Relaxed structures from a DFT study of Li on Zn's site next to a vacancy of Zn in ZnSe (F-43m)

They can include metastable forms, forms that only their symmetry keeps from distorting, and reference structures, such as a clean host or a free molecule. Many lattices were held, and may come from another functional. Learned potentials proposed many of the starting structures, and made any amorphous part.

A supercell with the defect (1 Li, 108 Se and 106 Zn atoms, charge -1), relaxed in r2SCAN:
215
Lattice="0 16.9995 0 -16.9995 0 0 0 0 16.9995" pbc="T T T"
Zn -16.996 0.012 0.012
Zn -8.499 2.824 0.002
Zn -2.826 2.833 0.002
Zn -11.333 5.653 0.011
Zn -5.658 5.662 0.01
Zn -0.001 5.674 -0.001
Zn -8.48 8.491 0.033
Zn -5.664 11.323 0.004
Zn -2.846 14.146 0.013
Se -15.578 1.419 1.419
Se -9.928 1.411 1.41
Se -4.248 1.415 1.414
Se -12.758 4.245 1.421
Se -7.085 4.245 1.42
Se -1.412 4.25 1.42
Se -15.579 7.09 1.412
Se -9.92 7.077 1.427
Se -4.245 7.08 1.426
Se -12.758 9.916 1.405
Se -7.081 9.919 1.439
Se -1.403 9.915 1.404
Se -15.583 12.741 1.423
Se -9.944 12.745 1.395
Se -4.247 12.739 1.426
Se -12.765 15.567 1.396
Se -7.088 15.581 1.406
Se -1.412 15.578 1.406
Zn -8.499 0.002 2.824
Zn -2.827 0.002 2.832
Zn -16.995 2.846 2.846
Zn -11.339 2.835 2.835
Zn -5.658 2.838 2.838
Zn -14.172 5.675 2.846
Zn -8.497 5.667 2.842
Zn -16.996 8.503 2.844
Zn -11.343 8.501 2.832
Zn -5.657 8.5 2.847
Zn -8.526 11.335 2.833
Zn -2.808 11.328 2.845
Zn -11.347 14.158 2.83
Zn -5.661 14.168 2.827
Zn -0.002 14.169 2.841
Zn -14.168 16.989 2.835
Zn -2.815 5.679 2.853
Zn -14.168 11.318 2.85
Se -12.758 1.421 4.245
Se -7.086 1.421 4.244
Se -1.412 1.421 4.25
Se -4.239 9.915 4.244
Se -7.084 12.747 4.225
Se -9.923 15.586 4.233
Se -4.25 15.589 4.239
Se -15.588 4.266 4.266
Se -9.924 4.252 4.251
Se -4.242 4.255 4.253
Se -12.756 7.097 4.258
Se -7.083 7.082 4.257
Se -1.407 7.094 4.268
Se -15.585 9.921 4.262
Se -9.938 9.918 4.262
Se -12.757 12.748 4.259
Se -1.406 12.761 4.251
Se -15.578 15.579 4.256
Zn -8.481 14.175 5.636
Zn -11.333 0.011 5.653
Zn -5.658 0.01 5.662
Zn -0.001 -0.001 5.674
Zn -14.172 2.846 5.675
Zn -8.497 2.842 5.667
Zn -2.816 2.853 5.678
Zn -16.964 5.722 5.722
Zn -11.349 5.67 5.67
Zn -5.646 5.682 5.682
Zn -14.201 8.478 5.701
Zn -8.503 8.502 5.674
Zn -2.796 8.548 5.706
Zn -11.362 11.326 5.697
Zn -5.655 11.335 5.654
Zn -0.017 11.324 5.706
Zn -14.182 14.145 5.695
Zn -2.844 14.162 5.67
Se -9.876 12.745 7.046
Se -15.579 1.413 7.089
Se -9.921 1.428 7.076
Se -4.245 1.427 7.079
Se -12.756 4.258 7.096
Se -7.083 4.258 7.081
Se -1.407 4.268 7.094
Se -15.598 7.144 7.145
Se -9.931 7.089 7.088
Se -4.225 7.086 7.086
Se -12.795 9.933 7.135
Se -7.064 9.907 7.07
Se -1.435 9.97 7.095
Se -15.581 12.749 7.125
Se -4.274 12.764 7.07
Se -12.739 15.593 7.068
Se -7.089 15.601 7.068
Se -1.419 15.586 7.072
Zn -11.224 14.237 8.427
Zn -8.481 0.033 8.491
Zn -16.996 2.844 8.503
Zn -11.343 2.832 8.501
Zn -5.657 2.847 8.499
Zn -14.201 5.701 8.478
Zn -8.503 5.674 8.502
Zn -2.796 5.706 8.548
Zn -11.346 8.511 8.511
Zn -5.626 8.509 8.509
Zn -8.465 11.335 8.485
Zn -2.795 11.402 8.521
Zn -0.11 14.103 8.55
Zn -5.665 14.181 8.484
Zn -14.179 16.974 8.506
Zn -2.831 16.993 8.492
Li -0.081 8.574 8.573
Zn -14.102 11.431 8.596
Se -12.758 1.405 9.916
Se -7.082 1.44 9.918
Se -1.403 1.404 9.915
Se -4.239 4.244 9.914
Se -15.584 4.262 9.92
Se -9.938 4.263 9.918
Se -12.795 7.135 9.933
Se -7.064 7.071 9.906
Se -9.866 9.895 9.895
Se -4.23 9.916 9.915
Se -12.542 12.796 9.862
Se -7.071 12.754 9.91
Se -15.576 15.527 9.908
Se -9.875 15.617 9.916
Se -4.26 15.594 9.909
Se -1.434 7.095 9.969
Se -1.371 12.668 9.975
Se -15.446 10.457 10.457
Zn -14.122 14.028 11.225
Zn -2.834 14.061 11.217
Zn -5.665 0.004 11.322
Zn -14.168 2.85 11.318
Zn -8.526 2.835 11.334
Zn -2.808 2.845 11.327
Zn -11.362 5.697 11.326
Zn -5.654 5.655 11.335
Zn -0.016 5.706 11.324
Zn -8.464 8.485 11.334
Zn -11.23 11.326 11.326
Zn -5.642 11.316 11.316
Zn -8.471 14.172 11.327
Zn -16.954 16.988 11.306
Zn -11.362 16.965 11.328
Zn -2.793 8.522 11.401
Zn -14.102 8.596 11.432
Se -15.493 12.178 12.178
Se -15.583 1.423 12.741
Se -9.944 1.397 12.744
Se -4.246 1.426 12.739
Se -7.083 4.226 12.746
Se -12.757 4.26 12.748
Se -9.875 7.046 12.744
Se -15.581 7.124 12.748
Se -1.368 9.977 12.666
Se -4.256 12.745 12.744
Se -12.802 15.508 12.716
Se -1.456 15.584 12.682
Se -1.405 4.251 12.76
Se -4.272 7.072 12.762
Se -12.541 9.862 12.796
Se -7.071 9.91 12.753
Se -9.872 12.764 12.763
Se -7.072 15.594 12.755
Zn -14.122 11.225 14.028
Zn -2.845 0.012 14.146
Zn -14.181 5.694 14.146
Zn -0.109 8.551 14.102
Zn -2.832 11.217 14.06
Zn -14.164 16.995 14.113
Zn -11.346 2.83 14.158
Zn -5.66 2.827 14.168
Zn -0.002 2.841 14.169
Zn -8.48 5.636 14.174
Zn -2.843 5.671 14.161
Zn -11.223 8.427 14.237
Zn -5.665 8.485 14.18
Zn -8.471 11.327 14.171
Zn -11.342 14.15 14.15
Zn -5.653 14.156 14.156
Zn -8.509 16.994 14.161
Zn -0.349 14.425 14.426
Se -15.576 9.908 15.528
Se -12.802 12.717 15.508
Se -12.764 1.396 15.567
Se -7.087 1.407 15.58
Se -1.412 1.406 15.578
Se -9.922 4.234 15.585
Se -4.249 4.24 15.588
Se -15.578 4.256 15.579
Se -12.739 7.069 15.592
Se -7.089 7.069 15.6
Se -1.418 7.073 15.584
Se -9.874 9.917 15.616
Se -4.259 9.91 15.593
Se -1.457 12.682 15.585
Se -7.072 12.755 15.593
Se -15.574 15.565 15.564
Se -9.933 15.572 15.571
Se -4.237 15.58 15.579
Zn -14.168 2.834 16.989
Zn -14.179 8.506 16.974
Zn -2.831 8.492 16.993
Zn -16.954 11.306 16.988
Zn -11.362 11.328 16.965
Zn -14.165 14.113 16.994
Zn -8.509 14.161 16.994
Zn -11.34 16.99 16.99
Zn -5.664 16.994 16.994
